DFT results

rev-vdW-DF2 gives the reaction of adsorbed BH<sub>3</sub> with adsorbed F to give adsorbed BH<sub>2</sub> and adsorbed HF on Ir(211) pre-covered with 12.8 F atoms per nm² (1.09 nm² surface supercell) (remark: the layer rearranges into a higher form than its reference, and a lower one may exist) a stretched B-H bond length in the TS geometry (bond breaking) of 2.15 Å, a hydrogen-fluorine distance in the activated complex (bond being formed) of 1.37 Å, an imaginary frequency of the transition state (magnitude, rigid slab) of 886 1/cm, a Bader charge on the adsorbate in the transition state (net) of 0.13 e and a change in forward activation energy on including zero-point energy of -0.08 eV.